compound  symmetry  method  result
ZnCoON  P4/nmm, No. 129  r2SCAN  shear modulus 44.4 GPa; Young's modulus 122 GPa; Poisson ratio 0.37; density 5.41 g/cm³; hydrostatic bulk modulus 151 GPa; universal anisotropy index 1.0
Fr5Am2S4ICl8  Immm, No. 71  r²SCAN+rVV10  energy above hull 38 meV/atom; density 5.06 g/cm³; formation energy with spin-orbit coupling -1.909 eV/atom
FePtAs6  C2/m  r2SCAN  energy above hull 0.0 meV/atom; cohesive energy 3.75 eV/atom; density 7.84 g/cm³; formation energy with spin-orbit coupling -0.302 eV/atom
Ba2RuPtP  P4/nmm, No. 129  r²SCAN+rVV10  volume 27.1 Å³ per atom
PbBi2Fe2TiO9  Cmm2, No. 35  r²SCAN+U  volume 13.4 Å³ per atom
Sr6Au2O  P21/c  r2SCAN  electrons per atom (filled shells, Au 5d) 9.9; band centre from the Fermi level (filled shells, Au 5d) -4.73 eV; electrons per atom (filled shells, O 2p) 5.4; band centre from the Fermi level (filled shells, O 2p) -4.24 eV
LiMn(AsO4)(CO3)  P2_1, No. 4  r²SCAN+U  distance to the next valence band of its spin 0.02 eV
YPd7Te2  I4/mmm, No. 139  r2SCAN  electrons per atom (filled shells, Te 5p) 4.1; band centre from the Fermi level (filled shells, Te 5p) -4.89 eV
CaCo2O2(PO4)2  Fddd, No. 70  r²SCAN+U  density 3.97 g/cm³
Ba5In5Sn  P-6m2, No. 187  r2SCAN  volume 36.4 Å³ per atom
Pd6Au5Sb  Immm, No. 71  r2SCAN  states at the Fermi level per eV per atom of its element (Pd 4d) 0.23; states at the Fermi level per eV per atom of its element (Au 5d) 0.095; states at the Fermi level per eV per atom of its element (Sb 5s) 0.085; states at the Fermi level per eV per atom of its element (Sb 5p) 0.39
Cs2CdBrCl3  Immm, No. 71  HSE06  calculated least direct gap 4.74 eV; calculated band gap with spin-orbit coupling 4.02 eV
Nb2NiSe4  C2/m, No. 12  r2SCAN  resistivity times mean free path along worst axis 73.3 ×10⁻¹⁶ Ω m²
MoRh2Zn  P4/mmm  r2SCAN  elastic constant (C11) 418 GPa; elastic constant (C12) 122 GPa; elastic constant (C13) 182 GPa; elastic constant (C33) 299 GPa; elastic constant (C44) 143 GPa; elastic constant (C66) 91.9 GPa
La3FeInS7  P6_3, No. 173  r²SCAN shifted to the HSE06 gap  refractive index at 589 nm (across c) 2.45; refractive index at 589 nm (along c) 2.47
SrRhBN  P4/nmm, No. 129  r2SCAN  mean Bader charge (Sr) 1.49 e; mean Bader charge (Rh) -0.37 e; mean Bader charge (B) 0.95 e; mean Bader charge (N) -2.07 e